DFT results

Calculations on a free-standing (111) film of 2 cation layers cut from non-polar orthorhombic (Pbcn) ZrO2 (indexed on a 5.0 × 5.6 × 5.2 Å cell, bare) with r2SCAN+rVV10 (remark: not checked against measurements; the Pbcn crystal isn't quite a minimum; it may have no barrier to the lower form; only metastable) yield a surface stress f_xx (x along the 7.22 Å cell edge, tensile > 0) of 1.90 N/m, a surface stress f_⊥ (perpendicular to the 7.22 Å cell edge, positive for tension) of 1.90 N/m and an absolute shear surface stress along the 7.22 Å lattice vector of 0.42 N/m.